Q: What does PBEsol give for MgPbZr$_2$S$_6$ in #25 (+1% (100) biaxial strain) (remark: doubtful: the cells may differ in a second way, such as a distortion that only some of them made, so their differences needn't come from the stated change)?
A: The energy relative to the unstrained cell is 0.980 meV/atom and the mean in-plane stress, positive in tension is 0.664 GPa.

Task: estimate the PBEsol result for MnFePtNi$_5$ in #71.
Answer: volume 11.4 Å³ per atom

Task: estimate the LDA result for ZrGeO$_4$ in #119 ((110) plane strained biaxially by +3%, remaining dimensions unchanged).
Answer: energy relative to the unstrained cell 26.14 meV/atom and mean in-plane stress, positive in tension 10.98 GPa

Task: estimate the LDA result for Ti$_3$W$_3$C$_2$N$_4$ in #156.
Answer: density 11.11 g/cm³, mean distance to the nearest neighbour 2.097 Å, lattice constant a 3.003 Å, lattice constant c 14.83 Å and mean distance from the W site to its 6 nearest neighbours 2.152 Å

Q: What does r2SCAN give for AlBNP in #156 (in the AlBNAs lattice)?
A: The density of states within about 0.2 eV of the Fermi level is 0.202 states/eV per atom.

Task: estimate the LDA result for SnMgSeTe in #160.
Answer: volume 25.9 Å³ per atom

Q: What does MACE-MPA-0 (machine-learned potential) give for GaSbAs$_2$ in #160 (in the GaAlAs$_2$ lattice)?
A: The lowest optical phonon at the zone centre (negative if imaginary) is -33.77 cm⁻¹.

Task: estimate the SevenNet-l3i5+D3(BJ) (machine-learned potential) result for MgHgZnTe3 in C2221.
Answer: formation energy -0.43 eV per atom

Task: estimate the PBEsol result for chalcopyrite InGaP$_2$ in #122 (-1.5% (001) biaxial strain).
Answer: volume 22.2 Å³ per atom

Q: What does MACE-MPA-0 (machine-learned potential) give for PbSiO$_3$ in #155?
A: The formation energy is -1.75 eV per atom.
In the lab, PbSiO3 (alamosite, P2/c) shows a formation enthalpy of -273.83 kcal/mol.

Task: estimate the PBEsol result for fcc Y.
Answer: elastic constant C44 34.89 GPa

Task: estimate the r2SCAN result for WC-type NbN (-3% (0001) biaxial strain).
Answer: density of states within about 0.2 eV of the Fermi level 0.074 states/eV per atom, energy relative to the unstrained cell 50.57 meV/atom and mean in-plane stress, positive in tension -25.82 GPa

Q: What does PBE give for Ag$_{11}$CuSn$_4$ in #25 (+2.4% (001) biaxial strain) (remark: doubtful: the k-mesh, or the interpolation on it, may be too coarse)?
A: The density of states within about 0.4 eV of the Fermi level is 0.259 states/eV per atom.

Task: estimate the PBEsol result for BaPb2As2O8 in P1 (+1% biaxial strain in the (010) plane).
Answer: volume 15.4 Å³ per atom

Q: What does HSE06 give for TiSnS$_4$ in #156 (+2% (0001) biaxial strain)?
A: The calculated band gap is 1.04 eV.

Q: What does PBE give for LiZnC12 in P6/mmm (remark: doubtful: it relaxed to a cell whose proportions differ from the given one's by over 8%)?
A: The density of states within about 0.4 eV of the Fermi level is 0.135 states/eV per atom.